Simulation summary

formula  space group  system  theory  remark  result
Cr5B2P  #69  Mo substitutional on Cr (9-fold site), 1 of 20 replaced  PBEsol  -  substitutional energy 0.26 eV
Ti2Nb3N5  #139  -  SevenNet-0 (machine-learned potential)  without LO-TO splitting  maximum zone-center phonon frequency (no LO-TO splitting) 553 cm^-1
GaAl5Sb6  #25  Si substitutional on Al (site 2 of 3), 1 of 10 replaced  HSE06  -  calculated largest energy gap near the Fermi level 0.874 eV; calculated energy gap between occupied and unoccupied states 0.000 eV
(100) YGe surface  #62  3.9 Å thick  HSEsol  doubtful: it includes the strain energy of another functional's geometry  surface energy γ 1.77 J/m²
disodium manganese diphosphate (Na2MnP2O7)  #2  Ag substitutional on Na (5-fold site), 1 of 8 replaced  HSE06  -  calculated largest energy gap near the Fermi level 4.573 eV; calculated energy gap between occupied and unoccupied states 4.573 eV; total magnetization of the cell 20 Bohr magnetons; largest local spin magnetic moment μ_spin 4.474 Bohr magnetons
Tl2MnSnTe4  #121  neutral Mn vacancy, 32 atoms per supercell, pure elements as reference  r2SCAN  not the ground state  formation energy E_f 2.58 eV
BeCdSe2  #31  -  PBEsol  -  calculated minimum direct band gap 1.431 eV
BaLaRu2Ge2  P4mm  Ni substituting for Ru, 1 in 8  MACE-MPA-0 (machine-learned potential)  -  substitutional energy 0.26 eV